Simulation summary

When CuMgPd<sub>2</sub> (I4/mmm) (pair: Cu Pd) is calculated with PET-MAD, in a cluster expansion on structures that the potential relaxed and DFT didn't (remark: or higher), the onset temperature of the fully disordered phase (ML-potential cluster expansion) is 4000 K.